1. wurtzite gallium nitride in P6_3mc, hexagonal, Ca_Ga-F_i complex, charge -1, spin 1/2, about C1 symmetry, nucleus: Ga with 4 N at 1.93 to 1.97 Å, 1.97 Å from the atom with the most spin: HSE (remark: the isotropic part lacks core polarization) A_iso(⁶⁹Ga) -77.8 MHz, dipolar hyperfine coupling T(⁶⁹Ga) (A∥ = A_iso + 2T) -2.04 MHz